Calculated properties

Crystal  Space group  Case  Method  Remark  Defect formation energy [eV]
ScCuSnS3  P2_1/m  Cu_i^{0}, 36-atom cell, from the pure elements  DFT (r2SCAN)  -  1.13
Ta3CrAl2C2  P3m1  V_Cr^{0}, 32-atom cell, from the pure elements  DFT (r2SCAN)  -  1.68
Pb3Sn2SSe4  I4/mmm  V_Pb^{0} (next to 4 S and 2 Se), 30-atom cell, from the pure elements  DFT (LDA)  doubtful  1.73
Ga3B2As5  Imm2  V_As^{0} (next to 2 B and 2 Ga), 50-atom cell, from the pure elements  DFT (PBEsol)  doubtful: it relaxed to a cell whose proportions differ from the given one's by over 8%  2.90
Cs2InCl5  I4mm  V_Cl^{0} (5-fold site), 32-atom cell, from the pure elements  WC  doubtful: it includes the strain energy of another functional's geometry  3.00
La10In3Sb3  P-62m  In_La^{0} (14-fold site), 32-atom cell, from the pure elements  DFT (r2SCAN)  -  0.54
Hf10PtSb5  C2  V_Hf^{0} (15-fold site), 32-atom cell, from the pure elements  TM  doubtful: it includes the strain energy of another functional's geometry  2.50
Pb3Cd5S6Te2  Cm  V_Pb^{0} (next to 1 S and 3 Te), 32-atom cell, from the pure elements  MACE-MPA-0 (machine-learned potential)  -  1.06
Ti2IrPtCu2Al2  P-4m2  V_Cu^{0} (site 1 of 2), 32-atom cell, from the pure elements  hybrid DFT (HSE06)  doubtful: it includes the strain energy of another functional's geometry  0.35
ScRhGaAl4  P4/mmm  V_Rh^{0}, 28-atom cell, from the pure elements  PET-OMAD-S (machine-learned potential)  -  3.45
MgScAu2  Fm-3m  Mg_Au^{0}, 64-atom cell, from the pure elements  DFT (LDA)  doubtful: it includes the strain energy of another functional's geometry  1.02
ordered GaP0.625As0.375  P1  V_P^{0} (site 5 of 5), 32-atom cell, from the pure elements  DFT (PBEsol)  -  3.25
Sc2IrCu  P4/mmm  Sc_Ir^{0}, 32-atom cell, from the pure elements  r2SCAN+rVV10  -  3.30
TaP  I41md  neutral C interstitial, 36-atom cell, Ta-rich  hybrid DFT (HSE06)  doubtful: it includes the strain energy of another functional's geometry  3.65
YAu8Al4  P-1  neutral Au-on-Al antisite, 26-atom cell, from the pure elements  MACE-MPA-0 (machine-learned potential)  -  0.77
Ga3AlNAs3  Pm  neutral Al-on-Ga antisite (site 3 of 3), 32-atom cell, from the pure elements  vdW-DF2  -  -1.07
BaCu2O3  Cmmm  V_O^{0} (3-fold site), 36-atom cell, from the pure elements  DFT (r2SCAN)  -  1.91
Y6Si2SbTe3  P-1  V_Si^{0}, 36-atom cell, from the pure elements  PET-OMat-S (machine-learned potential)  -  2.32
VMn3Te8  -  neutral vanadium-on-tellurium antisite defect (next to 3 Mn) in a sheet, 36-atom cell, from the pure elements  hybrid DFT (HSE06)  doubtful: it includes the strain energy of another functional's geometry  0.77
alumina (Al2O3)  Pm  V_Al^{0} (site 5 of 6), 30-atom cell, Al-rich  hybrid DFT (HSE06)  -  12.44
Ti3Rh2In3  P-62m  Ti_In^{0}, 24-atom cell, from the pure elements  optPBE-vdW  doubtful: it includes the strain energy of another functional's geometry  0.52
Sr5Pd2Ag  Fmmm  neutral Sr interstitial, 32-atom cell, from the pure elements  DFT (r2SCAN)  -  2.47
Nb6C3N  R3  neutral Nb vacancy (site 1 of 2), 40-atom cell, from the pure elements  DFT (LDA)  doubtful: it includes the strain energy of another functional's geometry  4.67
RhPO5  C2/c  V_Rh^{0}, 28-atom cell, from the pure elements  r2SCAN+D3(BJ)  doubtful: it includes the strain energy of another functional's geometry  8.03